First-principles data

* Sr2TiSnO6 (space group Fm-3m), 119Sn Mössbauer resonance: r²SCAN isomer shift against CaSnO3 or SnO2 (Sn) -0.01 mm/s, quadrupole splitting (Sn) 0.00 mm/s
* 4H-SnSe2 (space group P63mc), 119Sn Mössbauer spectrum: r²SCAN+rVV10 isomer shift against CaSnO3 or SnO2 (Sn) 1.36 mm/s, quadrupole splitting (Sn) 0.00 mm/s, field gradient Vzz (Sn) 0.017 ×10²¹ V/m², field gradient's asymmetry (Sn) 0.00
* HfMn4Sn (space group F-43m), 119Sn Mössbauer resonance: r²SCAN isomer shift against CaSnO3 or SnO2 (Sn) 1.40 mm/s, quadrupole splitting (Sn) 0.19 mm/s, field gradient Vzz (Sn) -2.32 ×10²¹ V/m², field gradient's asymmetry (Sn) 0.00
* RhSnAs (space group P21/c), 119Sn Mössbauer spectrum: r²SCAN isomer shift against CaSnO3 or SnO2 (Sn) 2.22 mm/s, quadrupole splitting (Sn) -1.21 mm/s, field gradient Vzz (Sn) 14.5 ×10²¹ V/m², field gradient's asymmetry (Sn) 0.14
* La2Rh4SnGe3 (space group P-4m2), 119Sn Mössbauer resonance: r²SCAN isomer shift against CaSnO3 or SnO2 (Sn) 1.70 mm/s, quadrupole splitting (Sn) 1.18 mm/s, field gradient Vzz (Sn) -14.2 ×10²¹ V/m², field gradient's asymmetry (Sn) 0.00
* ZrPdSn (space group Pnma), 119Sn Mössbauer resonance: r²SCAN isomer shift against CaSnO3 or SnO2 (Sn) 1.56 mm/s, quadrupole splitting (Sn) -0.66 mm/s, field gradient Vzz (Sn) 7.88 ×10²¹ V/m², field gradient's asymmetry (Sn) 0.12
* ordered Sn0.8Ge0.2Te (space group I4), 119Sn Mössbauer resonance: r²SCAN+rVV10 isomer shift against CaSnO3 or SnO2 (Sn) 3.46 mm/s, quadrupole splitting (Sn) 0.12 mm/s, field gradient Vzz (Sn) -1.40 ×10²¹ V/m², field gradient's asymmetry (Sn) 0.55
* Ba5Al5Sn (space group P-6m2), 119Sn Mössbauer resonance: r²SCAN isomer shift against CaSnO3 or SnO2 (Sn) 1.97 mm/s, quadrupole splitting (Sn) -0.25 mm/s, field gradient Vzz (Sn) 2.96 ×10²¹ V/m², field gradient's asymmetry (Sn) 0.00